Computed values

| Formula | Space group | measured | Method | Remark | E_form [eV atom⁻¹] |
|---|---|---|---|---|---|
| cubic Be₄SeO₇ | F-43m | - | r²SCAN | - | -2.14 |
| tetragonal HfPdCu | I4mm | - | HSE06 | doubtful: it includes the strain energy of another functional's geometry | -0.62 |
| LaPdSn2Si | I4mm | - | PET-MAD-S 1.6 (machine-learned potential) | - | -0.65 |
| cubic HfIrPdIn | F-43m | - | AM05 | - | -0.67 |
| orthorhombic Mg₂CdPd₃Zn₂ | Immm | - | r²SCAN | - | -0.52 |
| tetragonal Rb₂AgCl₇ | I4/mmm | - | PBEsol | - | -1.00 |
| stannite Ag2ZnSiSe4 | I-42m | - | PBEsol | - | -0.32 |
| BaSrI2Br2 | Pmn21 | - | PBEsol | - | -2.19 |
| orthorhombic RhPtAl₂ | Cmmm | - | RPA@r2SCAN | - | -1.03 |
| La4NiIn3 | Pmm2 | - | HSE06 | - | -0.48 |
| LuTiSn | P4/nmm | - | LDA | - | -0.52 |
| NbMo2C2N | Amm2 | - | PET-OMat-S (machine-learned potential) | - | -0.44 |
| cubic Sr₂FeNbO₆ | Fm-3m | - | revTPSS | not the ground state | -2.49 |
| rhombohedral BeZnSe₂ | R-3m | - | SevenNet-l3i5 (machine-learned potential) | - | -0.33 |
| trigonal SnGePb₆ | P3m1 | - | r²SCAN | - | 0.22 |
| tetragonal Ti₃HfCN₃ | I4mm | - | PBEsol | - | -1.67 |
| LuInW2O8 | P-3m1 | - | r²SCAN | - | -2.48 |
| tetragonal AuIn₂ | I4/mcm | AuIn2 (Fm-3m): formation enthalpy = -18 kcal/mol, or -0.26 eV/atom (298.15 K) | r²SCAN | - | -0.19 |
| tetragonal LiBaScSb₂ | I-4m2 | - | PBEsol | - | -0.93 |
| hexagonal Zr₂AgZn₆ | P6/mmm | - | PBEsol | - | -0.21 |
| orthorhombic RuRh₂ | Immm | - | MS2 | doubtful: it includes the strain energy of another functional's geometry | 0.02 |
| monoclinic Mg₂NbN₃ | C2/c | - | LDA | - | -1.52 |
| orthorhombic In₂Al₂P₃As | Pmm2 | - | vdW-DF-C09 | doubtful: it includes the strain energy of another functional's geometry | -0.35 |
| tetragonal HfPd₂Al | I4/mmm | - | LDA | doubtful: it includes the strain energy of another functional's geometry | -0.86 |
| Cu2HgGeS2Se2 | Fmm2 | - | PET-OMAD-S (machine-learned potential) | - | -0.28 |
| monoclinic Ba₂LaZrO₆ | C2/m | - | MACE-MPA-0 (machine-learned potential) | - | -3.07 |
| Sc5InYN7 | R3m | - | HSE06 | doubtful: it includes the strain energy of another functional's geometry | -1.69 |
| rhombohedral CaZn₂Si | R-3m | - | r²SCAN | - | -0.17 |
| B2 CoFe | - | - | r2SCAN+rVV10 | - | -0.23 |
| tetragonal Na₂YGaS₄ | I-4 | - | PET-OMAD-S (machine-learned potential) | doubtful: it relaxed to a cell whose proportions differ from the given one's by over 8% | -1.26 |
| Cd3Mg2S4Se | R3m | - | SG4 | - | -0.84 |
| tetragonal Hf₂IrPd | I4/mmm | - | RPA@r2SCAN | doubtful: it includes the strain energy of another functional's geometry | -0.80 |